First-principles data

According to ωB97M-V//ωB97X-D3(BJ), gaseous Pb(OH)2 (name: dihydroxolead) has a Pb 6p character of the added electron's orbital in the geometry-optimised anion of 90 %, an O 2p character of the added electron's orbital in the geometry-optimised anion of 6 % and a root-mean-square (RMS) radius of the orbital occupied by the extra electron in the geometry-optimized anion of 2.3 Å.